Simulation summary

Formula; Symmetry; Functional; Bulk modulus [GPa]
ScCoGe; Pnma, No. 62; r2SCAN; 137
Li2MgC; Fm-3m, No. 225; r2SCAN+rVV10; 68